Computed values

## MoCl5 adsorbed on GaN(0001) with OH on 3/4 of the top Ga atoms and H2O on the remaining 1/4, molecular adsorption, coverage 0.95 nm⁻²
RPBE-D3//r2SCAN+rVV10 results
remark: not checked against measurements; the slab has an unscreened polarization field; the surface is metastable, as it has a lower form; at best metastable, as a reacted form is lower in r2SCAN+rVV10; a bond of the surface opens
E_ad (negative values indicate attraction to the surface): -1.28 eV

## CH3 on Si-terminated C54 TiSi2(111) with a preadsorbed titanium density of 17.6 × 10¹⁴ atoms/cm², cell cross-section 1.36 nm^2
optB88-vdW//rev-vdW-DF2 results
remark: the same calculation in rev-vdW-DF2 missed its lab check on clean surfaces; the program warned about an electronic state
adsorption energy, with more negative values meaning stronger binding: -2.80 eV
shift in adsorption energy vs. the clean surface (positive if weaker): -0.69 eV

## CoCp2 adsorbed on fluorinated monoclinic ZrO2(-111), with 18.0 F per nm², molecular adsorption, coverage 0.75 nm⁻²
rev-vdW-DF2//r2SCAN+rVV10 results
remark: not checked against measurements; the gap nearly closes, so it's sensitive to the cell and method; the surface is metastable, as it has a lower form; a bond of the surface opens
E_ad (negative values indicate attraction to the surface): -1.29 eV

## NH3 adsorbed on Ru(10-15) precovered with 1.2 dmpd per nm², 1.69 nm² cell, dmpd: 2,4-dimethylpentadienyl
optB88-vdW//rev-vdW-DF2 results
remark: the same calculation in rev-vdW-DF2 missed its lab check on clean surfaces
adsorption energy, with more negative values meaning stronger binding: -1.21 eV

## adsorbed MoO2F2 on Mo(110) with preadsorbed B at 23.2 atoms/nm², cell cross-section 1.12 nm^2
optB88-vdW//rev-vdW-DF2 results
remark: the same calculation in rev-vdW-DF2 missed its lab check on clean surfaces
adsorption energy, with more negative values meaning stronger binding: -1.90 eV

## octafluorocyclobutane adsorbed on hydroxylated bixbyite In2O3(111), with 3.4 bridging OH per nm², molecular adsorption, coverage 0.56 nm⁻²
rev-vdW-DF2//r2SCAN+rVV10 results
remark: not checked against measurements
E_ad (negative values indicate attraction to the surface): -0.36 eV

## Pt(CH2CHCH2)2 on Si-terminated PtSi(011) (cell axes b < a < c) pre-covered with 2.5 H/nm², cell cross-section 1.58 nm^2
r2SCAN+rVV10//rev-vdW-DF2 results
remark: the same calculation in rev-vdW-DF2 missed its lab check on clean surfaces
adsorption energy, with more negative values meaning stronger binding: -4.33 eV
shift in adsorption energy vs. the clean surface (positive if weaker): 0.13 eV

## GaMe3 adsorbed on AlN(0001), with OH on three in four of the top Al atoms and H2O on the rest, molecular adsorption, coverage 1.00 nm⁻²
RPBE-D3//r2SCAN+rVV10 results
remark: not checked against measurements; the slab has an unscreened polarization field; the surface is metastable, as it has a lower form; a bond of the surface opens
E_ad (negative values indicate attraction to the surface): -0.56 eV